intermediate in the aqueous cleavage of the Si-O bond of Si(OH)2-O in the ring Si(OH)2O(Si(OH)2O)2 (a cluster model of strained SiO2) by H3PO4, 3 further explicit waters, etchant at 1 mol/L, associative path; at this point: adduct; ωB97M-V/SMD//B3LYP-D4; Wiberg bond index (WBI) for the Si-O bond to the departing group 0.66; IAO charge on the central Si atom 1.90 e; IAO charge on the leaving O -1.03 e
the intermediate in the aqueous cleavage of the Si-O bond of Si(OH)3-OH by F⁻ with NH4⁺, 3 further explicit waters, etchant at 1 mol/L, its parts already together, associative path; at this point: adduct; ωB97M-V/SMD//B3LYP-D4; Wiberg bond index (WBI) for the Si-O bond to the departing group 0.56; IAO charge on the central Si atom 1.91 e; IAO charge on the leaving O -0.91 e; WBI of the newly formed Si–F bond 0.46
aqueous Si-OH at a corner of the cube Si8O12, whose other corners bear H, before any attack on the bond shown by the dash; ωB97M-V/SMD//B3LYP-D4; Wiberg bond index (WBI) for the Si-O bond to the departing group 0.79; IAO charge on the central Si atom 1.97 e; IAO charge on the leaving O -0.90 e; energy of the highest occupied molecular orbital -11.339 eV; lowest unoccupied molecular orbital (LUMO) energy (state may be diffuse) 0.742 eV
fourth transition state in the aqueous cleavage of the Si-O bond of Si(OH)3-OSiH3 (a cluster model of SiO2) by water (helped by acetic acid), 3 further explicit waters, etchant at 1 mol/L, associative path; at this point: Si-O breaks; ωB97M-V/SMD//B3LYP-D4; Wiberg bond index (WBI) for the Si-O bond to the departing group 0.20; IAO charge on the central Si atom 1.91 e; IAO charge on the leaving O -0.87 e
fifth transition state in the aqueous cleavage of the Si-O bond of SiF3-OSiH3 (a cluster model of SiO2) by water (helped by F⁻), 3 further explicit waters, etchant at 1 mol/L, associative path; at this point: 3 H transfers; ωB97M-V/SMD//B3LYP-D4; Wiberg bond index (WBI) for the Si-O bond to the departing group 0.44; IAO charge on the central Si atom 2.01 e; IAO charge on the leaving O -0.91 e
intermediate in the aqueous cleavage of the Si-O bond of Si(OH)3-OSi(OH)3 (a cluster model of SiO2) by acid hydrolysis with H3O⁺, no further explicit waters, etchant at 1 mol/L, associative path; at this point: adduct; ωB97M-V/SMD//B3LYP-D4; Wiberg bond index (WBI) for the Si-O bond to the departing group 0.37; IAO charge on the central Si atom 1.92 e; IAO charge on the leaving O -0.82 e
first transition state in the aqueous cleavage of the Si-O bond of Si(OH)-O at a corner of the cube Si8O12, whose other corners bear H (a cluster model of SiO2) by HF2⁻, 3 further explicit waters, etchant at 1 mol/L, associative path; at this point: Si-F forms; ωB97M-V/SMD//B3LYP-D4; Wiberg bond index (WBI) for the Si-O bond to the departing group 0.71; IAO charge on the central Si atom 1.90 e; IAO charge on the leaving O -1.00 e; Wiberg bond index of the forming Si–F bond 0.20
third intermediate in the aqueous cleavage of the Si-O bond of Si(OSiH3)2(OH)-OSiH3 (a cluster model of SiO2) by NH3, 3 further explicit waters, etchant at 1 mol/L, associative path; at this point: adduct; ωB97M-V/SMD//B3LYP-D4; Wiberg bond index (WBI) for the Si-O bond to the departing group 0.58; IAO charge on the central Si atom 1.80 e; IAO charge on the leaving O -1.03 e; WBI of the newly formed Si–N bond 0.44
the first transition state in the aqueous cleavage of the Si-O bond of Si(OH)3-OZr(OH)3 (a cluster model of a silicate of Zr) by HF, 3 further explicit waters, etchant at 1 mol/L, associative path; at this point: Si-F forms and H transfer; ωB97M-V/SMD//B3LYP-D4; Wiberg bond index (WBI) for the Si-O bond to the departing group 0.61; IAO charge on the central Si atom 1.92 e; IAO charge on the leaving O -0.84 e; Wiberg bond index of the forming Si–F bond 0.20
transition state in the aqueous cleavage of the Si-O bond of Si(CH3)3-OSi(OH)3 (a cluster model of a silylated oxide or low-k film) by HF2⁻ with NH4⁺, 3 further explicit waters, etchant at 1 mol/L, its parts already together, direct path with no adduct; at this point: Si-F forms, Si-O breaks and H transfer; ωB97M-V/SMD//B3LYP-D4; Wiberg bond index (WBI) for the Si-O bond to the departing group 0.34; IAO charge on the central Si atom 1.54 e; IAO charge on the leaving O -0.93 e; Wiberg bond index of the forming Si–F bond 0.36
first intermediate in the aqueous cleavage of the Si-O bond of Si(OH)3-OHf(OH)3 (a cluster model of a silicate of Hf) by water (helped by H3PO4), 3 further explicit waters, etchant at 1 mol/L, associative path; at this point: adduct; ωB97M-V/SMD//B3LYP-D4; Wiberg bond index (WBI) for the Si-O bond to the departing group 0.69; IAO charge on the central Si atom 1.85 e; IAO charge on the leaving O -0.96 e
first transition state in the aqueous cleavage of the Si-O bond of Si(CH3)(OH)2-OSiH3 (a cluster model of a low-k organosilicate) by two HF, 3 further explicit waters, etchant at 1 mol/L, its parts already together, associative path; at this point: Si-F forms; ωB97M-V/SMD//B3LYP-D4; Wiberg bond index (WBI) for the Si-O bond to the departing group 0.61; IAO charge on the central Si atom 1.81 e; IAO charge on the leaving O -1.02 e; Wiberg bond index of the forming Si–F bond 0.23
second intermediate in the aqueous cleavage of the Si-O bond of Si(OSiH3)2F-OSiH3 (a cluster model of SiO2) by water (helped by F⁻), 3 further explicit waters, etchant at 1 mol/L, associative path; at this point: adduct; ωB97M-V/SMD//B3LYP-D4; Wiberg bond index (WBI) for the Si-O bond to the departing group 0.64; IAO charge on the central Si atom 1.89 e; IAO charge on the leaving O -1.00 e
the third transition state in the aqueous cleavage of the Si-O bond of SiF3-OB(OH)3⁻ (a cluster model of borosilicate glass) by F⁻, 3 further explicit waters, etchant at 1 mol/L, associative path; at this point: 2 H transfers; ωB97M-V/SMD//B3LYP-D4 (remark: continuum solvation is poor at so high a charge); Wiberg bond index (WBI) for the Si-O bond to the departing group 0.55; IAO charge on the central Si atom 1.95 e; IAO charge on the leaving O -0.88 e
third transition state in the aqueous cleavage of the Si-O bond of Si(OSiH3)3-OH (a cluster model of SiO2) by F⁻ with NH4⁺, 3 further explicit waters, etchant at 1 mol/L, its parts already together, associative path; at this point: Si-O breaks; ωB97M-V/SMD//B3LYP-D4; Wiberg bond index (WBI) for the Si-O bond to the departing group 0.21; IAO charge on the central Si atom 1.95 e; IAO charge on the leaving O -0.73 e
TS1 structure for attack of NH3 on Si(OH)3-OSi(OH)3 (a molecular model of SiO2) leading to Si–O cleavage in water, 3 further explicit waters, etchant at 1 mol/L, associative path; at this point: Si-N forms; ωB97M-V/SMD//B3LYP-D4; Wiberg bond index (WBI) for the Si-O bond to the departing group 0.69; IAO charge on the central Si atom 1.90 e; IAO charge on the leaving O -1.02 e; Wiberg bond index of the forming Si–N bond 0.23